Simulation summary

At the DFT-r2SCAN level, SrAgMnAs2 (I-4m2) shows a net magnetic moment μ of 0.8 μB/atom.

At the DFT-PBE level, L12 AlFe3 (Pm-3m) shows a net magnetic moment μ of 1.7 μB/atom. Experimentally, AlFe3 (Fm-3m) has a saturation moment per atom of 1.3 μB.